First-principles data

| compound | symmetry | case | method | result |
|---|---|---|---|---|
| Pb2SSe | P4/mmm | +1% uniaxial strain along [001] | WC | E_strained − E_unstrained 1.157 meV atom⁻¹; tension-positive uniaxial stress 1.306 GPa |
| HfTaTi2O8 | Pmmm | biaxially strained by -0.5% in the (001) plane | CHGNet 0.3.0 (machine-learned potential) | E_strained − E_unstrained 0.889 meV atom⁻¹; half-trace of the in-plane stress tensor (compression negative) -2.502 GPa |
| WMo2S4Se2 | P3m1 | +2.25% [1-100] uniaxial strain | PBE | harmonic average of the effective mass of holes over crystal directions 0.854 m₀ |
| TlGaSSe | P-6m2 | - | rVV10 | mean atomic volume 27 Å³ per atom |